Calculated properties

AlGa3N4 in P-43m by GGA-PBEsol → transverse wave speed cT in a polycrystalline solid 4.472 km s⁻¹, θD from elastic constants 662.7 K
PdAsP in Cc by DFT-LDA → transverse wave speed cT in a polycrystalline solid 2.861 km s⁻¹, θD from elastic constants 366.4 K
ordered Cs1.5Rb0.5PtCl6 in P-4m2 by MACE-MPA-0 (machine-learned potential) → transverse wave speed cT in a polycrystalline solid 1.288 km s⁻¹, θD from elastic constants 132.2 K
chromium manganese vanadium oxide Cr4MnVO8 in F-43m by PET-OMat-S (machine-learned potential) (remark: not the ground state) → transverse wave speed cT in a polycrystalline solid 3.683 km s⁻¹, θD from elastic constants 546.7 K
Si5Ge2C in P-42m by PET-OMAD-S (machine-learned potential) → transverse wave speed cT in a polycrystalline solid 3.769 km s⁻¹, θD from elastic constants 480.8 K
Pd2Cd3HgAl2 in Pm by MACE-MPA-0 (machine-learned potential) → transverse wave speed cT in a polycrystalline solid 1.478 km s⁻¹, θD from elastic constants 183.6 K
ordered Sn0.125Ge0.875 in P-43m by CHGNet 0.3.0 (machine-learned potential) → transverse wave speed cT in a polycrystalline solid 0.877 km s⁻¹, θD from elastic constants 101.4 K
ordered In0.6Ga0.4P in I-4m2 by GGA-PBE → transverse wave speed cT in a polycrystalline solid 2.905 km s⁻¹, θD from elastic constants 333.0 K
titanium aluminum chromium nitride Ti3AlCrN5 in Cm by PET-OMat-S (machine-learned potential) → transverse wave speed cT in a polycrystalline solid 5.288 km s⁻¹, θD from elastic constants 834.5 K
ordered Mg0.375Zn0.625Se0.75Te0.25 in P1 by PET-OMat-S+D3(BJ) (machine-learned potential) → transverse wave speed cT in a polycrystalline solid 2.042 km s⁻¹, θD from elastic constants 232.3 K
OsRuP4 in P21/c by PET-OMat-S (machine-learned potential) → transverse wave speed cT in a polycrystalline solid 4.110 km s⁻¹, θD from elastic constants 551.1 K
L12 AgAu3 in Pm-3m by GGA-PBE → transverse wave speed cT in a polycrystalline solid 1.203 km s⁻¹, θD from elastic constants 155.6 K, max. Γ phonon freq. (computed cell) 156.4 cm^-1
ordered Cd0.5Zn0.25Hg0.25S0.25Se0.75 in Pm by MACE-MPA-0 (machine-learned potential) → transverse wave speed cT in a polycrystalline solid 1.635 km s⁻¹, θD from elastic constants 181.0 K
YSc2AlN4 in P1 by MACE-MPA-0 (machine-learned potential) → transverse wave speed cT in a polycrystalline solid 4.979 km s⁻¹, θD from elastic constants 714.5 K
Fe3Pt6Ni2Ag intermetallic in C2/m by MACE-MPA-0 (machine-learned potential) → transverse wave speed cT in a polycrystalline solid 2.352 km s⁻¹, θD from elastic constants 323.2 K
ordered Ga0.5In0.5As0.125P0.375Sb0.5 in P3m1 by PET-OMat-S+D3(BJ) (machine-learned potential) → transverse wave speed cT in a polycrystalline solid 2.266 km s⁻¹, θD from elastic constants 249.2 K
MgBiSbO6 in P42nm by GGA-PBEsol → transverse wave speed cT in a polycrystalline solid 3.301 km s⁻¹, θD from elastic constants 477.9 K
ordered Na2Mg0.5Cd0.5Cl4 in P2/m by SevenNet-l3i5 (machine-learned potential) → transverse wave speed cT in a polycrystalline solid 1.990 km s⁻¹, θD from elastic constants 230.4 K
ZnNi3TiSiO8 in R3m by rigid-ion Morse (force field) → transverse wave speed cT in a polycrystalline solid 4.067 km s⁻¹, θD from elastic constants 626.2 K
SrLaSn8 intermetallic in Amm2 by MACE-MPA-0 (machine-learned potential) → transverse wave speed cT in a polycrystalline solid 1.618 km s⁻¹, θD from elastic constants 176.3 K
SnSiGeO6 in P1 by SevenNet-l3i5 (machine-learned potential) → transverse wave speed cT in a polycrystalline solid 2.274 km s⁻¹, θD from elastic constants 303.0 K
Hf2ZrC2N in C2/m by PET-OMat-S (machine-learned potential) → transverse wave speed cT in a polycrystalline solid 3.976 km s⁻¹, θD from elastic constants 564.9 K
Ga5AlP3As3 in Pm by GGA-PBEsol → transverse wave speed cT in a polycrystalline solid 3.233 km s⁻¹, θD from elastic constants 384.9 K
ordered Al0.5In1.5O3 in R3 by SevenNet-l3i5 (machine-learned potential) → transverse wave speed cT in a polycrystalline solid 3.319 km s⁻¹, θD from elastic constants 483.4 K
ordered CdAl0.5Ga1.5Se4 in C2 by PET-OMat-S+D3(BJ) (machine-learned potential) → transverse wave speed cT in a polycrystalline solid 2.002 km s⁻¹, θD from elastic constants 225.5 K
TiSn3S4Te3Se in Cm by PET-OMAD-S (machine-learned potential) → transverse wave speed cT in a polycrystalline solid 1.755 km s⁻¹, θD from elastic constants 196.7 K
ordered Ga0.5Al0.5As0.75P0.25 in Fmm2 by PET-OMat-S (machine-learned potential) → transverse wave speed cT in a polycrystalline solid 3.183 km s⁻¹, θD from elastic constants 370.1 K
ordered Mn2RuSi0.75Ge0.25 in P-43m by SevenNet-l3i5 (machine-learned potential) → transverse wave speed cT in a polycrystalline solid 2.240 km s⁻¹, θD from elastic constants 327.0 K
Sc2GaAlN4 in Cm by r²SCAN → transverse wave speed cT in a polycrystalline solid 5.336 km s⁻¹, θD from elastic constants 812.1 K
cesium rubidium calcium arsenide Cs3Rb2Ca2As3 in Imm2 by GGA-PBE → transverse wave speed cT in a polycrystalline solid 1.647 km s⁻¹, θD from elastic constants 160.2 K
hafnium niobium carbide Hf2NbC3 in Immm by PET-OMat-S (machine-learned potential) → transverse wave speed cT in a polycrystalline solid 4.000 km s⁻¹, θD from elastic constants 573.0 K
YInGaAlN4 in Cm by PET-OMAD-S (machine-learned potential) → transverse wave speed cT in a polycrystalline solid 2.915 km s⁻¹, θD from elastic constants 407.7 K